Computed values

Compound	Symmetry	Theory	Result
CdZn4S2Se3	Imm2	PET-OMat-S (machine-learned potential)	Voigt–Reuss–Hill shear modulus 25.98 GPa; modulus of elasticity (Hill average) 67.71 GPa; Voigt-Reuss-Hill Poisson ratio ν_VRH 0.303; longitudinal wave speed c_L in a polycrystal 4.377 km s⁻¹; polycrystalline transverse sound velocity 2.327 km s⁻¹; θ_D from elastic constants 270.8 K
NaGdRuH6	F-43m	SevenNet-0 (machine-learned potential)	Voigt–Reuss–Hill shear modulus 28.52 GPa; modulus of elasticity (Hill average) 75.06 GPa; elastic stiffness coefficient c11 100.2 GPa; elastic stiffness coefficient c12 51.90 GPa; elastic stiffness coefficient c44 31.86 GPa; Voigt-Reuss-Hill Poisson ratio ν_VRH 0.316